Computed values

Q: What does DFT-r2SCAN give for LaTiGe [I4/mmm]?
A: The magnetic moment on the lanthanum atom is 0.26 μB, the magnetic moment on the titanium atom is 1.04 μB and the magnetic moment on the germanium atom is -0.09 μB.

Q: What does DFT-r2SCAN give for Hf4MnPd15 [P4/mmm]?
A: The magnetic moment on the manganese atom is 4.28 μB.

Task: estimate the r2SCAN+U result for Mg$_{30}$TiVO$_{32}$ [P4/mmm].
Answer: magnetic moment on the titanium atom -1.30 μB and magnetic moment on the vanadium atom 2.19 μB

Q: What does r2SCAN+U give for Eu$_3$MnO$_6$ [R$\bar{3}$]?
A: The magnetic moment on the europium atom is 6.17 μB.

Q: What does DFT-r2SCAN give for TlCuIF$_2$ [P2$_1$/m]?
A: The magnetic moment on the copper atom is 0.59 μB, the magnetic moment on the iodine atom is 0.17 μB and the magnetic moment on the fluorine atom is 0.07 μB.

Q: What does r2SCAN+rVV10 give for RbBe$_2$NpCl$_8$ [R$\bar{3}$]?
A: The magnetic moment on the neptunium atom is 3.70 μB.

Task: estimate the DFT-r2SCAN result for Tl$_2$Mn$_2$InS$_6$ [C2/m].
Answer: magnetic moment on the manganese atom 3.50 μB and magnetic moment on the indium atom 0.03 μB

Q: What does r2SCAN+rVV10 give for La6MnSb2 [P-62m]?
A: The magnetic moment on the manganese atom is -4.05 μB.

Task: estimate the DFT-r2SCAN result for MnPd$_{12}$Sn$_3$ [P4/mmm].
Answer: magnetic moment on the manganese atom 4.21 μB

Q: What does r2SCAN+rVV10 give for Fr$_2$RbAmCl$_6$ [Fm$\bar{3}$m]?
A: The magnetic moment on the americium atom is 5.71 μB.

Task: estimate the DFT-r2SCAN result for MnTi$_3$Te$_6$ [R$\bar{3}$].
Answer: magnetic moment on the manganese atom 4.25 μB and magnetic moment on the tellurium atom 0.06 μB

Q: What does DFT-r2SCAN give for CoRhPt [C2/m]?
A: The magnetic moment on the cobalt atom is 2.29 μB, the magnetic moment on the rhodium atom is 0.90 μB and the magnetic moment on the platinum atom is 0.38 μB.